{"formula": "Ag5AuZn4", "sg": "#5", "xc": "LDA", "remark": "doubtful: it includes the strain energy of another functional's geometry", "mixing enthalpy with respect to Immm Au3Zn2 and Immm Ag3Zn2 [meV/atom]": -7.431}
{"formula": "AgAu5Zn4", "sg": "#12", "xc": "r2SCAN", "remark": "doubtful: the cell and its end members may not have kept one structure", "mixing enthalpy with respect to Immm Au3Zn2 and Immm Ag3Zn2 [meV/atom]": -0.997}